Calculated properties

According to PBEsol, ZrSn2N4 [R3m] has a lowest optical-branch frequency at the BZ center (negative for an imaginary mode) of 84.78 1/cm.
At the HSE06 level, K2ScRuO6 [Amm2] (remark: doubtful: the cells may be in different spin or electronic states, so their differences needn't come from the stated change) shows a magnetic moment of 0.10 Bohr magnetons per atom.
According to SevenNet-l3i5 (machine-learned potential), Ti3NbMoGe3 [P4mm] (remark: doubtful: it relaxed to a cell whose proportions differ from the given one's by over 8%; without LO-TO splitting) has a top zone-centre optical mode of 261 1/cm.
According to PET-MAD-S 1.6 (machine-learned potential), Ta3V2W [Cmmm] has a lowest optical-branch frequency at the BZ center (negative for an imaginary mode) of 88.85 1/cm.
According to LDA, ZrSi2O6 [P-31m] has a ΔH_f of -3.31 eV per atom.
According to PBEsol, LaPtSn [P-6m2] has a density of states N(E) averaged over approximately E_F ± 0.4 eV of 0.553 states/eV per atom and a highest Γ-point phonon frequency of the simulation cell of 188.8 1/cm.
At the r²SCAN+D3(BJ) level, In3Te4 [R-3m] shows a volume of 31.0 Å³/atom.
At the PBEsol level, GeTa3C3Sn [Amm2] shows a lowest optical-branch frequency at the BZ center (negative for an imaginary mode) of 67.88 1/cm.